Task: estimate the HSE06 on r²SCAN geometries result for an O atom (bonded to 2 In and 2 Ga; 3.44 Å from the defect) at interstitial H (charge -1; as a hydroxyl; nearest metals In at 2.6 Å, Zn at 2.6 Å, Ga at 2.7 Å, Ga at 2.8 Å and In at 3.0 Å) in InGaZnO4 in the amorphous phase (remark: such values missed their lab check; a learned potential made the glass; metals trap two of the electrons, and in HSE06 such forms are almost never as stable as charge +1; includes a lasting rearrangement of the glass).
Answer: ¹⁷O QCC (C_Q) 2.37 MHz